First-principles data

Calculations on an H atom (of a hydroxyl; nearest O at 0.968 and 2.88 Å; its O has Zn at 2.03 Å (which has 4 O), Zn at 2.05 Å (4 O), In at 2.47 Å (6 O)) at interstitial H (charge +1; as a hydroxyl; nearest metals Zn at 2.5 Å, Zn at 2.5 Å, In at 2.8 Å, Zn at 3.4 Å and In at 3.5 Å) in InGaZnO4 in a low-density amorphous state at 5.53 g/cm³ with LAK on r2SCAN geometries (remark: such values missed their lab check, which had only other elements; a learned potential made the glass) yield a quadrupole coupling C_Q of ²H of 0.303 MHz and a field-gradient asymmetry η of 0.02.